We ran r2SCAN+rVV10 on a shorted capacitor of wurtzite Al0.86B0.14N (0001) between V-ended VN(111) electrodes (8 cation planes thick, ordered alloy with zigzag chains of the rarer cation, rock-salt VN strained to fit the film, single domain) (remark: not checked against measurements) and found that its bulk value of the average out-of-plane cation–anion polar shift is 0.56 angstrom.
When an ordered monolayer of the thiol C11H22S (R-SH → RS* + ½ H2, R = undec-10-enyl) on clean Ag(111) (areal density 5.56 nm⁻², 2-molecule supercell) is calculated with rev-vdW-DF2 (remark: not checked against measurements; without the metal adatoms that real thiolates bind), the energy of reaction per attached molecule starting from the unfunctionalised substrate and the gas (negative if downhill) is -1.42 eV and the reaction energy per unit area relative to the uncoated surface and gas-phase molecules (negative = favorable) is -7.9 eV/nm².
When an O atom (bonded to 3 Ga; 3.07 Å from the defect) at an O vacancy (charge +2; the missing O was bonded to 3 Ga; nearest metals Ga at 2.2 Å, Ga at 2.2 Å, Ga at 2.8 Å, Ga at 2.9 Å and Ga at 3.5 Å) in amorphous In-Ga oxide (In:Ga = 1:1) is calculated with DFT-r2SCAN (remark: such values missed their lab check; a learned potential made the glass), the nuclear quadrupole coupling constant C_Q of ¹⁷O is 6.27 MHz and the η (EFG) is 0.56.
We ran harmonic transition-state theory on r2SCAN+rVV10//rev-vdW-DF2 on the reaction IrCp(CO)2* + H* → Ir(CO)2* + CpH* on Ir(100) (remark: the same calculation in rev-vdW-DF2 missed its lab check on barriers; an adsorbate's ring lies on the surface, and has nearly left its metal; the path may rise further; only an estimate, as no saddle converged) and found that its log10 of the forward rate constant in site⁻¹ s⁻¹ at 200 °C and unit coverages is -0.4, its log10 of the forward rate constant in site⁻¹ s⁻¹ at 300 °C and unit coverages is 1.9 and its log10 of the forward rate constant in site⁻¹ s⁻¹ at 400 °C and unit coverages is 3.5.
When H₃PO₄-mediated Ge–Si bond hydrolysis in Ge(SiH₃)₃–SiH₃ (SiGe cluster model) in water (with 3 extra water molecules treated explicitly, 1 mol L⁻¹ etchant, direct pathway involving no adduct) is calculated with r2SCAN-D4/SMD//B3LYP-D4 (remark: this method missed its lab check; the change with temperature is unreliable; ωB97M-V's barriers for Ge and SiGe are far above those from measured etch rates), the log10 k (Eyring, per bond, k in s⁻¹, 80 °C, 1 M etchant) is -16.9 and the log10 k (Eyring, per bond, k in s⁻¹, 160 °C, 1 M etchant) is -13.0.
When atomic N adsorbed on bare Si(111), with adatoms and rest atoms (2×2) (adsorbate surface density 0.65 × 10¹⁸ m⁻²) is calculated with r2SCAN+rVV10, the shortest interfacial N-Si bond, adsorbate N to substrate Si is 1.66 angstrom.
When one Br atom captured by the Ti monovacancy in Si2 Ti1 (space group Cmcm, #63) (Br in 8-fold Si coordination) is calculated with RPBE on rescaled r2SCAN geometries (remark: not checked against measurements; the lowest interstitial has a host atom off its site, which may take a high barrier to reach), the ZPE-uncorrected E_bind(Br_i–vacancy) with attraction taken as positive is 3.01 eV and the Br–vacancy binding energy (relative to interstitial Br, positive for attraction, with r2SCAN ZPE correction) is 3.00 eV.
When a B atom (in B2H5; bonded to 4 H and B) of reacted B2H6 (split into B2H5 (on O) and H (on Ga)) on bare (010) β-Ga₂O₃ (adsorbed at a surface density of 0.73 × 10¹⁴ per cm²) is calculated with r2SCAN+rVV10 (remark: the surface is metastable, as it has a lower form; other products may be lower), the min. B-H bond distance is 1.19 angstrom, the maximum B–H bond length is 1.29 angstrom, the B-B bond distance is 1.75 angstrom and the height h above the top non-H atom of the adsorbate-free slab is 2.9 angstrom.